{"compound": "Sc6FeTe2", "space_group": "P-62m", "method": "SevenNet-l3i5 (machine-learned potential)", "V/N [A^3/atom]": 21.8}
{"compound": "TlLiOS", "space_group": "P4/nmm", "method": "HSE06", "calculated band-gap energy [eV]": 0.00}